* phosphosilicate glass (PSG) with P:Si = 1:8 (Si32P4O74 model), one He atom, at rest in the lowest-energy site of one cell, centered 3.26 Å from the nearest atom of the pristine glass, shortest contact He–O 3.26 Å: r2SCAN+rVV10 (remark: the glass is a bond-switching model) highest harmonic frequency from the guest-only partial Hessian 60 cm-1
* non-crystalline Si4O5N2, one CO2 molecule, bottleneck in one glass cell, saddle-point geometry, ring composition 8 Si + 4 N + 4 O, center-to-nearest-atom distance 1.93 Å in the unperturbed host, shortest contact r(C···O) = 2.29 Å: r2SCAN+rVV10 (remark: a learned potential made the glass; for the intact gas, which may also react with the glass) 7th highest harmonic frequency from the guest-only partial Hessian 300 cm-1, 8th highest harmonic frequency from the guest-only partial Hessian 180 cm-1
* amorphous SiO2 (low density), one H2O molecule, at rest in the lowest-energy site of one cell, centered 2.45 Å from the nearest atom of the pristine glass, shortest contact H–O 2.06 Å: r2SCAN+rVV10 (remark: the glass is a bond-switching model) highest harmonic frequency from the guest-only partial Hessian 3700 cm-1, 2nd highest guest harmonic frequency in the frozen-host approximation 3630 cm-1, 3rd highest harmonic normal-mode frequency of the gas species with the glass network fixed 1630 cm-1, 4th highest harmonic frequency from the guest-only partial Hessian 720 cm-1, 5th highest harmonic frequency from the guest-only partial Hessian 650 cm-1, 6th highest harmonic frequency from the guest-only partial Hessian 380 cm-1
* organosilicate glass (SiCOH) with one methyl group to each Si (modelled as Si22C22O33H66), one He atom, at one cell's bottleneck, in a ring of 14 Si and 14 O atoms, centred 1.59 Å from the nearest atom of the undisturbed glass, closest contact He to H 2.17 Å, at the transition state: r2SCAN+rVV10 (remark: the glass is a bond-switching model) highest harmonic frequency from the guest-only partial Hessian 350 cm-1, 2nd highest guest harmonic frequency in the frozen-host approximation 170 cm-1
* a-SiO2 (1 OH per 6 Si, Si36O75H6 supercell), one He atom, transition-state geometry, bottleneck of one supercell, Si11O11 ring, centered 1.54 Å from the nearest atom of the pristine host, shortest guest–host distance 1.78 Å for He···H: r2SCAN+rVV10 (remark: the glass is a bond-switching model) highest harmonic frequency from the guest-only partial Hessian 390 cm-1, 2nd highest guest harmonic frequency in the frozen-host approximation 320 cm-1
* a-SiOCN containing 11 at.% H (Si40O40N18C10H14 cell), one H2 molecule, bottleneck in one glass cell, saddle-point geometry, ring composition 7 Si + 2 N + 5 O, center-to-nearest-atom distance 1.76 Å in the unperturbed host, shortest contact r(H···O) = 2.10 Å: r2SCAN+rVV10 (remark: the glass is a bond-switching model) highest harmonic frequency from the guest-only partial Hessian 4550 cm-1, 2nd highest guest harmonic frequency in the frozen-host approximation 940 cm-1, 3rd highest harmonic normal-mode frequency of the gas species with the glass network fixed 630 cm-1, 4th highest harmonic frequency from the guest-only partial Hessian 520 cm-1, 5th highest harmonic frequency from the guest-only partial Hessian 160 cm-1
* amorphous SiC:H dielectric whose H atomic fraction is 42% (represented by Si40C44H60), one H2 molecule, solute at rest in its lowest-energy site in one amorphous cell, centred 2.15 Å from the nearest atom of the solute-free host, minimum solute–host separation r(H–H) = 2.08 Å: r2SCAN+rVV10 (remark: the glass is a bond-switching model) highest harmonic frequency from the guest-only partial Hessian 4340 cm-1, 2nd highest guest harmonic frequency in the frozen-host approximation 420 cm-1, 3rd highest harmonic normal-mode frequency of the gas species with the glass network fixed 370 cm-1, 4th highest harmonic frequency from the guest-only partial Hessian 320 cm-1, 5th highest harmonic frequency from the guest-only partial Hessian 210 cm-1, 6th highest harmonic frequency from the guest-only partial Hessian 190 cm-1
* porous organosilicate glass (SiCOH) with two methyl groups to three Si (modelled as Si27C18O45H54), one Xe atom, at one cell's bottleneck, centred 2.45 Å from the nearest atom of the undisturbed glass, closest contact Xe to H 2.88 Å, at the transition state: r2SCAN+rVV10 (remark: the glass is a bond-switching model; the top is approximate, as no saddle converged) highest harmonic frequency from the guest-only partial Hessian 60 cm-1, 2nd highest guest harmonic frequency in the frozen-host approximation 30 cm-1